Within optB88-vdW//rev-vdW-DF2, the reaction Ir(MeCp)(chd)* + H* → Ir(chd)* + MeCpH* on Ir(211) precovered with 5.5 H per nm² (1.82 nm² cell, MeCpH: 1-methylcyclopentadiene, chd: 1,3-cyclohexadiene) (remark: the same calculation in rev-vdW-DF2 missed its lab check on clean surfaces' barriers; an adsorbate's ring lies on the surface, and has nearly left its metal; the barrier may be too low, as DFT didn't follow the whole path; a lower path may have been missed) is found to have a reaction barrier referenced to the separately adsorbed reactants of 0.64 eV. the reaction Ru(acac)2(CO)2* + O* → Ru(acac)2(CO)* + CO2* on Ru(10-15) precovered with 5.9 O per nm² (1.69 nm² cell, acac: acetylacetonate) was studied in RPBE//rev-vdW-DF2 (remark: the layer rearranges into a higher form than its reference, and a lower one may exist; the search may have missed a lower arrangement of the layer; the barrier may be too low, as DFT didn't follow the whole path; DFT didn't follow the whole path), where its reaction barrier referenced to the separately adsorbed reactants equals 1.78 eV.